First-principles data

Within PBE, Cd₃TeSSe (Cm) is found to have a CBM effective mass of 0.07 m₀. Ga$_{5}$P$_{2}$As$_{3}$ (Cm) was studied in revPBE, where its CBM effective mass equals 0.07 m₀. An isolated sheet of CdI$_{2}$ (R3m) (2-layer) was studied in r²SCAN+rVV10, where its CBM effective mass equals 0.45 m₀. Within LDA, an isolated sheet of As$_{2}$Se$_{3}$ (P2$_{1}$/c) (2-layer) is found to have a CBM effective mass of 1.02 m₀. Within PBEsol, KRbZrF$_{6}$ (P$\bar{3}$m1) is found to have a CBM effective mass of 3.31 m₀. Within r2SCAN, CaPbMg4S6O24 (P-3) (remark: doubtful) is found to have a CBM effective mass of 3.91 m₀. InGaBAl3N6 (Cm) was studied in PBE (remark: doubtful: the cells may differ in a second way, such as a distortion that only some of them made, so their differences needn't come from the stated change), where its CBM effective mass equals 0.27 m₀. Within r²SCAN+rVV10, Al$_{6}$AsP$_{2}$Sb$_{3}$ (Cm) is found to have a CBM effective mass of 0.16 m₀.